First-principles data

When AlCu4N4Sc3Sr4 (I4mm) is calculated with BLYP (remark: doubtful: it includes the strain energy of another functional's geometry), the mixing energy relative to SrCuAlN and SrCuScN in the P4/nmm structure is 0.164 meV per atom.